| Crystal | Symmetry | Functional | Remark | Result |
|---|---|---|---|---|
| triclinic Ge5Si11 | P1 | r2SCAN | signs depend on the cell's orientation | electro-optic tensor element r11 0.00 pm/V; electro-optic tensor element r41 0.00 pm/V; electro-optic tensor element r52 0.00 pm/V; electro-optic tensor element r51 0.00 pm/V; electro-optic tensor element r13 0.00 pm/V; electro-optic tensor element r42 0.00 pm/V |
| tetragonal Zn2SiO4 | I-42m | r2SCAN | signs depend on the cell's orientation | e14 coefficient 0.42 C/m²; e36 coefficient 0.56 C/m² |